Simulation summary

ScPdPtIn (F-43m) by r²SCAN → density of states at the Fermi level 0.45 per eV per atom
Mg₅Ag₄Zn₂ (P1̄, triclinic) by r²SCAN → modulus of rigidity 25.4 GPa, Young's modulus E 67.8 GPa, lateral contraction ratio ν 0.33, ρ 5.82 g/cm3, bulk modulus (K) 66.7 GPa, Ranganathan–Ostoja-Starzewski anisotropy index 8.5
L12 Pt₃Cd by r²SCAN → lightness (L*) 85, CIELAB red-green coordinate a* -1, b* 7, chroma (C*_ab) 7
Ta₄NbIr₅ (P4/mmm, tetragonal) by r²SCAN → NN Ta–Ir separation 2.78 Å, NN Nb–Ir separation 2.82 Å